DFT results

Crystal	Space group	Case	Method	Volume [Å³/atom]
Ba4 Hf3 O11 Ti1	P4mm	-	r2SCAN	15.0
Co4 Ti1 Zr3	Pmmm	-	vdW-DF3-opt2	14.9
Cl1 I1 Sn1	Pnma	+0.5% uniaxial strain along [010]	r²SCAN+rVV10	31.6
Al3 O2 S1 Y9	P-3m1	-0.75% uniaxial strain along [0001]	r2SCAN	22.7